DFT results

CH3-functionalized a-SiO2 with 4.1 Si-CH3 sites per nm², C atom (in C5H8O2; bonded to H and 2 C, and to C of the surface) of reacted acetylacetone (enol) (turned into C6H11O2 (with CH3 from the slab, on Si)), θ = 0.69 nm⁻²; PBEsol ΔSCF on r²SCAN+rVV10 geometries (remark: not checked against measurements; one small patch, and a learned potential made the glass; other products may be lower); core-level C 1s binding-energy shift (relative to C bonded to H and 2 C in gaseous Hacac) -0.61 eV